DFT results

At the PBEsol level, AgAu3Al4O8 (R-3m) (remark: doubtful) shows a mean electronic relative permittivity of 7.963 and a long-wavelength refractive index (mean over directions) of 2.822.

At the PBEsol level, CaO6SZr (P312, trigonal) shows a mean electronic relative permittivity of 3.908, a long-wavelength refractive index (mean over directions) of 1.977 and a birefringence (extraordinary less ordinary index) of -0.288.

According to r²SCAN, In2N5Sc3 (Immm, orthorhombic) (+3% isotropic strain within the (100) plane) (remark: doubtful) has a mean electronic relative permittivity of 8.970 and a long-wavelength refractive index (mean over directions) of 2.995.

According to EV93, Cd3Mg3Se4Te2 (P3m1, trigonal) (remark: doubtful) has a mean electronic relative permittivity of 5.523 and a long-wavelength refractive index (mean over directions) of 2.350.

According to PBEsol, Al6As5Sb (P3m1) (remark: doubtful) has a mean electronic relative permittivity of 10.04 and a long-wavelength refractive index (mean over directions) of 3.169.

According to PBEsol, Al2Ba2O5 (P4/mmm, tetragonal) (remark: doubtful) has a mean electronic relative permittivity of 4.143 and a long-wavelength refractive index (mean over directions) of 2.035.

At the PBEsol level, rocksalt CsF (Fm-3m, cubic) shows a mean electronic relative permittivity of 2.425, a long-wavelength refractive index (mean over directions) of 1.557 and a birefringence (extraordinary less ordinary index) of 0.000. In experiments on it, the electronic permittivity is 2.16 and the refractive index is 1.48 (at 390 nm).

According to PBEsol, BaCuTeF (P4/nmm) (on the lattice of BaCuSeF) (remark: doubtful) has a mean electronic relative permittivity of 7.944 and a long-wavelength refractive index (mean over directions) of 2.818.

At the PBEsol level, Ag4F3H (Pm-3m, cubic) (remark: doubtful) shows a mean electronic relative permittivity of 10.42 and a long-wavelength refractive index (mean over directions) of 3.228.

According to PBEsol, GeSiO4 (Cmmm) (on the lattice of SnSiO4) (remark: doubtful) has a mean electronic relative permittivity of 4.658 and a long-wavelength refractive index (mean over directions) of 2.158.

At the SG4 level, KN2V (Fd-3m, cubic) (remark: doubtful) shows a mean electronic relative permittivity of 18.04 and a long-wavelength refractive index (mean over directions) of 4.247.

At the PBEsol level, AgBi2CuO4 (P-6m2, hexagonal) (remark: doubtful) shows a mean electronic relative permittivity of 6.812 and a long-wavelength refractive index (mean over directions) of 2.610.